Hf₂AuZn₆ (space group P-3m1) | r²SCAN | quadrupole coupling size (Zn): 6.83 MHz | highest NQR line (Zn): 1.89 MHz
Zr₆Al₂S (space group P2₁/c) | r²SCAN | quadrupole coupling size (S): 1.46 MHz | highest NQR line (S): 0.736 MHz
Ga₂ThBr₆ (space group Pnnm) | r²SCAN+rVV10 | quadrupole coupling size (Th): 670 MHz | highest NQR line (Th): 185 MHz
K2Sn(OH)6 (space group R-3) | r²SCAN | quadrupole coupling size (H): 0.252 MHz | highest NQR line (H): 0.191 MHz
Ti₆Nb₂Mo (space group P-3m1) | r²SCAN | quadrupole coupling size (Mo): 0.027 MHz | highest NQR line (Mo): 0.008 MHz
Ag₃Bi₂GeTe₆ (space group C2/m) | r²SCAN+rVV10 | quadrupole coupling size (Ge): 3.72 MHz | highest NQR line (Ge): 0.620 MHz
Ti₅Ni₂Ge (space group I4/mcm) | r²SCAN | quadrupole coupling size (Ge): 33.5 MHz | highest NQR line (Ge): 5.59 MHz
ZrCo₂GaAl₄ (space group I4/mmm) | r²SCAN | quadrupole coupling size (Co): 29.9 MHz | highest NQR line (Co): 6.41 MHz | field gradient Vzz (Ga): 10.1 ×10²¹ V/m² | field gradient's asymmetry (Ga): 0.00 | quadrupole coupling size (Ga): 41.9 MHz | highest NQR line (Ga): 21.0 MHz
LiNpS₂ (space group I4₁/amd) | r²SCAN | quadrupole coupling size (S): 2.12 MHz | highest NQR line (S): 1.10 MHz
CaRu₂Si₂ (space group Fddd) | r²SCAN | quadrupole coupling size (Ru): 123 MHz | highest NQR line (Ru): 37.0 MHz | field gradient Vzz (Si): 6.72 ×10²¹ V/m² | field gradient's asymmetry (Si): 0.76
Zr₂Ni₉Sb (space group P4/mmm) | r²SCAN | quadrupole coupling size (Sb): 47.5 MHz | highest NQR line (Sb): 14.2 MHz
CaNiIn (space group Pnma) | r²SCAN | quadrupole coupling size (Ni): 6.00 MHz | highest NQR line (Ni): 3.08 MHz | field gradient Vzz (In): -8.22 ×10²¹ V/m² | field gradient's asymmetry (In): 0.02 | quadrupole coupling size (In): 153 MHz | highest NQR line (In): 25.6 MHz